{"formula": "Ni₄RuPt₃", "sg": "C2/m, #12", "xc": "r2SCAN", "slope of ln(magnetic moment) vs. ln(volume)": 2.01, "B [GPa]": 223}
{"formula": "HfCrP", "sg": "P6̄2m, #189", "xc": "r2SCAN", "slope of ln(magnetic moment) vs. ln(volume)": 1.61, "B [GPa]": 168}
{"formula": "RhPd₂Pt₅", "sg": "Fmmm, #69", "xc": "r2SCAN", "slope of ln(magnetic moment) vs. ln(volume)": 3.03, "B [GPa]": 237}
{"formula": "MnSbSe₃", "sg": "Pnma, #62", "xc": "r²SCAN+rVV10", "slope of ln(magnetic moment) vs. ln(volume)": 0.24, "B [GPa]": 38.6}
{"formula": "Sr₄ZnFe₃O₁₂", "sg": "Im3̄m, #229", "xc": "r²SCAN+U", "slope of ln(magnetic moment) vs. ln(volume)": 0.57, "B [GPa]": 146}
{"formula": "Sc₄Sb₂N", "sg": "I4/mmm, #139", "xc": "r2SCAN", "slope of ln(magnetic moment) vs. ln(volume)": 6.01, "B [GPa]": 90.6}
{"formula": "Cr₂SbS₂", "sg": "P2₁/m, #11", "xc": "r2SCAN", "slope of ln(magnetic moment) vs. ln(volume)": 0.59, "B [GPa]": 39.0}
{"formula": "MgCrV₃S₈", "sg": "R3m, #160", "xc": "r2SCAN", "slope of ln(magnetic moment) vs. ln(volume)": 0.41, "B [GPa]": 68.8}
{"formula": "Sc₆Fe₂Au", "sg": "Immm, #71", "xc": "r2SCAN", "slope of ln(magnetic moment) vs. ln(volume)": 1.24, "B [GPa]": 74.1}
{"formula": "Co₂Si₃", "sg": "P4̄c2, #116", "xc": "r2SCAN", "slope of ln(magnetic moment) vs. ln(volume)": 6.27, "B [GPa]": 175}
{"formula": "BaMnP₂Se₈", "sg": "P3̄, #147", "xc": "r²SCAN+rVV10", "slope of ln(magnetic moment) vs. ln(volume)": 0.66, "B [GPa]": 34.6}
{"formula": "Cr4As3P", "sg": "Pmm2", "xc": "r2SCAN", "slope of ln(magnetic moment) vs. ln(volume)": 0.79, "B [GPa]": 105}
{"formula": "TiCrAlC", "sg": "P6₃mc, #186", "xc": "r2SCAN", "slope of ln(magnetic moment) vs. ln(volume)": 3.90, "B [GPa]": 135}
{"formula": "LaTiMnGe2", "sg": "I-4m2", "xc": "r2SCAN", "slope of ln(magnetic moment) vs. ln(volume)": 0.77, "B [GPa]": 85.7}
{"formula": "CePdSn", "sg": "Pnma, #62", "xc": "r2SCAN", "slope of ln(magnetic moment) vs. ln(volume)": 0.66, "B [GPa]": 81.1}
{"formula": "ZrV₆Sn₄", "sg": "R3̄m, #166", "xc": "r2SCAN", "slope of ln(magnetic moment) vs. ln(volume)": 6.95, "B [GPa]": 115}